Computed values

* Pd6Eu12Ge (space group Im-3, cubic): PBE+U net magnetization 4.6 μB per atom
* W2FeCuO8 (space group C2/c, monoclinic): DFT (r2SCAN) net magnetization 0.4 μB per atom